DFT results

LiAgBi2I8 (C2/m) was studied in PET-MAD-S 1.6+D3(BJ) (machine-learned potential), where its Debye temperature from elastic wave velocities equals 114.0 K.

Within PW91, PbCdPt(100) (P4/nmm, tetragonal) (14.2 Å slab) is found to have a theoretical band gap of 0.0 eV.

The (100) surface of SnBi (I-4m2) (15.5 Å film) was studied in PBE, where its density of states within about 0.2 eV of the Fermi energy equals 0.528 states/eV per atom.

A neutral Mo vacancy (VMo) in ordered W0.75Mo0.25S2 (P-6m2, hexagonal) (pure-element reservoirs, 48-atom supercell) was studied in PBE+D3(BJ), where its ΔE_f equals 6.9 eV.

Al2GaAsSb2(100) (Imm2, orthorhombic) (4.2 Å slab) was studied in PBE+D3(BJ) (remark: doubtful: it includes the strain energy of another functional's geometry), where its surface energy equals 0.6 J/m^2.

Within MACE-MPA-0+D3(BJ) (machine-learned potential), ordered YGaAl0.5In0.5N3 (P1, triclinic) is found to have a formation energy of -1.0 eV/atom.

Within vdW-DF-C09, neutral Mo on the W site (MoW) (site 2 of 3) in ordered W0.75Mo0.25Te2 (Pmm2, orthorhombic) (pure-element reservoirs, 24-atom supercell) (remark: doubtful: it includes the strain energy of another functional's geometry) is found to have a ΔE_f of -0.7 eV.

Within r²SCAN, Cu substituting for Ni in CsNiCl3 (P63/mmc) (16.7% Cu) is found to have a lattice parameter a of 7.217 Å, a lattice parameter c of 5.948 Å, a ⟨d_NN⟩ (dopant site, 6-fold coordination) of 2.444 Å and a change in average atomic volume of 0.437 %.